DFT results

Calculations on Ni₅Ir (space group C2/m, monoclinic) with r2SCAN yield a ΔH_f of 0.0 eV atom⁻¹.
Calculations on InAsS₃ (space group Cmc2₁, orthorhombic) with HSE06 yield a calculated bandgap energy of 1.5 eV.
With r2SCAN+rVV10, we obtain for BaSrSiO4 (space group P21/m) an incompressibility of 55 GPa.
As measured, Cs2AgF4 (phase not stated) has an optical gap of 2.2 eV (charge-transfer absorption, optical absorption). With HSE06, we obtain for Cs₂AgF₄ (space group Cmce, orthorhombic) a calculated bandgap energy of 2.4 eV.
Calculations on ZrTaP (space group Pnma, orthorhombic) with r2SCAN+rVV10 yield a ΔH_f of -1.2 eV atom⁻¹.
Calculations on barium metasilicate (space group P1̄, triclinic) with r2SCAN yield a net spin moment of 0.0 μ_B/atom.
With r2SCAN, we obtain for MnCoRhGa (space group F4̄3m, cubic) a V/N of 13 A^3/atom.
With the RPA on a second structure type (on r2SCAN's orbitals), we obtain for KScO2 (space group R-3m) a relative RPA total energy of the chalcopyrite-type structure of 124 meV/atom and a magnitude of the RPA energy difference from the chalcopyrite phase of 124 meV/atom.
With the RPA on the spins' coupling (on r2SCAN+U's orbitals), we obtain for CrMoF₆ (space group R3̄, rhombohedral) a RPA energy gain of ferromagnetic over antiparallel alignment of -15 meV per magnetic atom and a RPA superexchange coupling across one anion of -2.5 meV.
With the RPA on the volume (on r2SCAN's orbitals), we obtain for Ta₃Nb₂B₆ (space group Amm2, orthorhombic) a V_RPA of 10.66 A^3/atom.
With r2SCAN, we obtain for the (001) surface plane of Fe₁₃Co₂ (space group C2/m, monoclinic) a workfunction of 3.7 eV.
With r2SCAN, we obtain for SrMn₂As₂ (space group I4/mmm, tetragonal) a calculated bandgap energy of 0.5 eV.
Calculations on the (100) surface of B10F12 (space group I41/a) with r2SCAN+rVV10 yield an E_surf of 0.1 J m-2.
With r2SCAN, we obtain for ThCr2Si2-type BaCo₂As₂ (remark: not an altermagnet) a current spin polarization along the optimal direction of 0.00 %, a maximum altermagnetic spin splitting of 0.00 eV and a mean altermagnetic band splitting of 0.000 eV.
Calculations on calcium plumbate (space group Pbam, orthorhombic) with r2SCAN yield a r2SCAN electronic dielectric constant of 4.27.
In the lab, CrSi2 (P6222) shows a smallest direct gap of 0.67 eV (optical absorption). Calculations on hexagonal chromium disilicide with r2SCAN yield a calculated lowest direct bandgap of 0.79 eV.